Simulation summary

## Ni2CuInBi in P3m1
SevenNet-0 (machine-learned potential) results
heat of formation: 0.0 eV/atom